First-principles data

When cubic Fe5ZnO8 [F-43m, no. 216] is calculated with GGA-PBEsol (remark: not the ground state), the formation enthalpy is -1.3 eV per atom.
When monoclinic ZnCdSeTe [Cm, no. 8] is calculated with PET-MAD-S 1.6 (machine-learned potential), the formation enthalpy is -0.7 eV per atom.
We ran GGA-PBEsol on the (1 0 0) surface of α-LaC2 (3.9 Å thick) and found that its density of states within about 0.2 eV of the Fermi energy is 0.334 states/eV per atom.
When monoclinic LaScO3 [C2/m, no. 12] is calculated with r2SCAN meta-GGA, the me* is 1.47 mₑ.
We ran GGA-PBEsol on the (1 0 0) surface of t-HfO2 (12.6 Å thick) (remark: doubtful: it includes the strain energy of another functional's geometry) and found that its surface energy γ is 1.5 J/m².
When the (1 1 0) surface of zinc-blende AlN (15.5 Å thick) is calculated with GGA-PBEsol, the surface energy γ is 2.4 J/m².
We ran PW91 on IrNi2Cu [Pmmm] and found that its atomic volume is 12 Å³ per atom.
We ran GGA-PBE on a Sb substitutional on Ti (SbTi) in tetragonal Zr2TiSiO8 [I-4m2, no. 119] (1 of 4 replaced) (remark: doubtful) and found that its ΔE_sub is 7.3 eV.
We ran GGA-PBEsol on the (0 0 1) surface of tetragonal RuPd2NiGe2 [P-4m2, no. 115] (6.4 Å thick) and found that its density of states within about 0.2 eV of the Fermi energy is 1.145 states/eV per atom.
When Cu4CdZnSn2S8 [P-42m] is calculated with GGA-PBEsol, the unit-cell parameter a is 5.457 angstrom and the lattice constant c is 10.82 angstrom.
We ran r2SCAN meta-GGA on the (1 1 0) surface of hieratite (K2SiF6) (8.6 Å thick) and found that its electron affinity (EA) is 0.9 eV.
When a La substitutional on Ba (LaBa) in tetragonal Ba2CaWS6 [I4/m, no. 87] (1 of 6 replaced) is calculated with GGA-PBE (remark: doubtful), the net magnetic moment of the simulation cell (spin only) is 0.320 μB and the largest local spin magnetic moment μ_spin is 0.093 μB.
We ran DFT-LDA on tetragonal ScSiGeNbO8 [I-4m2, no. 119] and found that its formation enthalpy is -3.0 eV per atom.
We ran r2SCAN meta-GGA on zinc-blende GaSb and found that its atomic volume is 29 Å³ per atom.
When a (100)-cut slab of ZrO2 (around 9 angstroms thick, outermost zirconium swapped out for tin) is calculated with WC, the electron affinity (EA) is 5.2 eV.
We ran MACE-MPA-0 (machine-learned potential) on PdCdHgAl [Pm] and found that its formation enthalpy is -0.2 eV per atom.
When the (11-20) surface of TaMoCN [P3m1] (5.8 Å film) is calculated with GGA-PBEsol, the average nearest-neighbor distance is 2.060 angstrom, the distance between the top and bottom atomic planes of the slab is 4.149 angstrom and the closest atom–atom distance is 2.010 angstrom.
When a neutral vacant Li site (VLi) in cubic LiRuIn2 [Fm-3m, no. 225] (32-atom supercell, elemental reference states) is calculated with GGA-PBEsol, the formation energy is 0.8 eV.
We ran PET-OMAD-S (machine-learned potential) on MoCu2Al [P4/mmm] (remark: doubtful: it relaxed to a cell whose proportions differ from the given one's by over 8%) and found that its formation enthalpy is 0.0 eV per atom.
When tetragonal ordered Ge0.5Si0.5N [I-42d, no. 122] is calculated with DFT-LDA, the atomic volume is 12 Å³ per atom.
When CuPt-ordered GaAs0.5Sb0.5 is calculated with GGA-PBE (remark: doubtful), the density of states within about 0.4 eV of the Fermi energy is 0.051 states/eV per atom.
We ran GGA-PBEsol on the (10-10) surface of Li5Mg [P-62m] (13.7 Å film) and found that its density of states within about 0.2 eV of the Fermi energy is 0.548 states/eV per atom.
When Th4O4SeS3 [I4mm] is calculated with r2SCAN meta-GGA, the directional harmonic mean hole mass ⟨1/mh*⟩⁻¹ is 0.427 mₑ, the ω_max(Γ) of the simulation cell is 509.6 cm⁻¹ and the ΔE_mix vs. P4/nmm ThOSe and P4/nmm ThOS is 7.917 meV/atom.
We ran DFT-LDA on a neutral vacant Na site (VNa) in calcite-type NaNO3 (40-atom supercell, elemental reference states) (remark: doubtful: it includes the strain energy of another functional's geometry) and found that its formation energy is 5.3 eV.